{"compound": "Sc3YAl2N6", "space_group": "Pmm2", "method": "r2SCAN", "D_calc [g/cc]": 4.527, "nearest-neighbor distance averaged over all atoms [Å]": 2.143, "length of lattice vector a [Å]": 3.110, "lattice constant b [Å]": 4.556, "c-axis length [Å]": 9.364, "average Y-site bond length (6 nearest neighbors) [Å]": 2.313}
{"compound": "hafnium germanate", "space_group": "#12", "method": "PBEsol", "D_calc [g/cc]": 6.821, "nearest-neighbor distance averaged over all atoms [Å]": 1.841, "lattice constant b [Å]": 3.864, "c-axis length [Å]": 7.144, "∠(a, c) of the conventional cell [deg]": 111.4, "average Ge-site bond length (6 nearest neighbors) [Å]": 2.018}